rhombohedral SrPa(BO3)2 [R-3, #148] / DFT (r2SCAN) / magnetic moment per atom: 0.10 μB/atom
monoclinic MnSnSbO6 [C2/c, #15], Mössbauer hyperfine parameters of 121Sb / DFT (r2SCAN) / isomer shift (IS) at the Sb site relative to InSb: 7.80 mm/s / eQV_zz(Sb): -3.84 mm/s / main component V_zz of the EFG tensor at Sb: 8.75 ×10²¹ V/m² / EFG asymmetry (Sb): 0.31
Li4MnSbO6 [C2] / r2SCAN+U shifted to the HSE06 gap / index of refraction at 589 nm for light polarized 35° from the c-axis: 1.85 / n(589 nm, E nearly ⊥ ac): 1.89 / refractive index at 589 nm for light polarized at 17° to a: 2.00
orthorhombic YMgZn3 [Cmcm, #63] / DFT (r2SCAN) / bare intraband plasma frequency ħω_p: 4.49 eV / minimum unscreened plasma energy over polarizations: 2.41 eV / lowest plasmon frequency: 12.74 eV / −ε′/ε″ (633 nm): 0.66 / fraction of incident sunlight absorbed by an opaque specimen: 32 % / T_lum (film thickness 10 nm): 30 %
tetragonal CaIrPdSi2 [I-4m2, #119] / DFT (r2SCAN) / C11: 201 GPa / C12: 69.1 GPa / C13: 101 GPa / C33: 205 GPa / C44: 77.4 GPa / C66: 46.4 GPa
monoclinic La6AlSe5 [C2/m, #12] / r2SCAN+rVV10 / average interband ε₂ between 800 and 2500 nm: 13
orthorhombic KBePO4 [Pna21, #33] / DFT (r2SCAN) / main component V_zz of the EFG tensor at K: 2.01 ×10²¹ V/m² / EFG asymmetry (K): 0.71 / unsigned quadrupole coupling constant (QCC) of K: 2.94 MHz / K NQR frequency ν_NQR (highest line): 1.59 MHz / main component V_zz of the EFG tensor at Be: 0.093 ×10²¹ V/m² / EFG asymmetry (Be): 0.38
Ca2Zn5Ge3 [P-4m2] / DFT (r2SCAN) / absorptive part of the interband relative permittivity at 0.5 eV: 66 / absorptive part of the interband relative permittivity at 0.75 eV: 32 / absorptive part of the interband relative permittivity at 1 eV: 22 / absorptive part of the interband relative permittivity at 1.25 eV: 29 / absorptive part of the interband relative permittivity at 1.5 eV: 32 / absorptive part of the interband relative permittivity at 2 eV: 27
cubic Fe3AuN [Pm-3m, #221] / DFT (r2SCAN) / modulus of the Fe atomic spin moment with SO coupling: 2.58 μ_B / net spin moment with SOC: 8.17 μB per formula unit
rhombohedral CoAuSe2 [R-3m, #166] / DFT (r2SCAN) / volume-normalised absorption cross-section of a small spherical particle in water over 400–700 nm: 12 μm²/μm³ / volume-normalised absorption cross-section of a small spherical particle in water over 700–1350 nm: 1.8 μm²/μm³
triclinic C16H18N2O [P-1, #2] / r2SCAN+rVV10 / energy separation between the two highest valence bands: 0.10 eV
MgV4Ru5 [P4/mmm] / DFT (r2SCAN) / V 3d PDOS per atom integrated over occupied states: 3.8 / DOS-weighted average of E − E_F over occupied V 3d states: -2.91 eV / Ru 4d PDOS per atom integrated over occupied states: 7.4 / DOS-weighted average of E − E_F over occupied Ru 4d states: -3.35 eV
monoclinic Rb2UO2Se2 [C2/m, #12] / r2SCAN+rVV10 shifted to the HSE06 gap / theoretical absorption edge offset above E_g: 0.09 eV / direct-transition absorption onset at α = 10 × 10⁴ cm⁻¹: 2.49 eV / α_direct at λ = 589 nm: 0.00 per μm / ideal PCE at 0.5 μm absorber thickness (direct transitions only): 14.3 %
tetragonal MnNiPdAl [I-4m2, #119] / DFT (r2SCAN) / unsigned quadrupole coupling constant (QCC) of Ni: 5.71 MHz / Ni NQR frequency ν_NQR (highest line): 2.85 MHz / main component V_zz of the EFG tensor at Pd: 1.13 ×10²¹ V/m² / EFG asymmetry (Pd): 0.00 / unsigned quadrupole coupling constant (QCC) of Pd: 18.0 MHz / Pd NQR frequency ν_NQR (highest line): 5.39 MHz
tetragonal NiAuZn6 [P4/mmm, #123] / DFT (r2SCAN) / C11: 154 GPa / C12: 116 GPa / C13: 109 GPa / C33: 149 GPa / C44: 55.3 GPa / C66: 65.9 GPa
orthorhombic BaRh2O4 [Pmmn, #59] / DFT (r2SCAN) / C44: 34.1 GPa / C55: 69.9 GPa / C66: 18.1 GPa
MgZnMn4S8 [I-4m2] / DFT (r2SCAN) / ρλ figure of merit along the worst transport axis: 58.0 ×10⁻¹⁶ Ω m²
rhombohedral CuAsO3 [R-3, #148] / DFT (r2SCAN) / fraction of incident sunlight absorbed by an opaque specimen: 80 % / T_lum (film thickness 10 nm): 67 % / energy width ΔE of the hyperbolic window: 0.00 eV / average interband ε₂ between 800 and 2500 nm: 3.6
tetragonal KBa2Al2F11 [I4/mmm, #139] / DFT (r2SCAN) / main component V_zz of the EFG tensor at K: -0.46 ×10²¹ V/m² / EFG asymmetry (K): 0.00 / unsigned quadrupole coupling constant (QCC) of K: 0.673 MHz / K NQR frequency ν_NQR (highest line): 0.337 MHz / main component V_zz of the EFG tensor at Ba: -3.53 ×10²¹ V/m² / EFG asymmetry (Ba): 0.00
trigonal RbPm(SeO4)2 [P-3, #147] / DFT (r2SCAN) (remark: 4f levels left out) / E_hull: 0.0 meV/atom / density ρ: 3.85 g cm⁻³
cubic CrPtZn2 [Fm-3m, #225] / DFT (r2SCAN) / E_form: -0.39 eV per atom
orthorhombic La5Au2N2 [Ima2, #46] / r2SCAN+rVV10 / N 2p PDOS per atom integrated over occupied states: 3.9 / DOS-weighted average of E − E_F over occupied N 2p states: -2.90 eV
brezinaite (Cr3S4) / DFT (r2SCAN) / average partial charge on chromium by Bader partitioning: 1.34 e / average partial charge on sulfur by Bader partitioning: -1.00 e
monoclinic Rb3TlTh2S6 [C2/m, #12] / r2SCAN+rVV10 shifted to the HSE06 gap / index of refraction at 589 nm for light polarized 32° from the c-axis: 2.23 / refractive index at 589 nm for light polarized along b: 2.39 / refractive index at 589 nm for light polarized at 47° to a: 2.47